KCuF5 (space group P21), metal: K by r²SCAN → cathodic limit vs. K 6.64 V, gravimetric potassium storage capacity in the initial reduction step 47 mAh/g, anodic limit vs. K 6.67 V, gravimetric capacity from potassium released in the initial oxidation step 136 mAh/g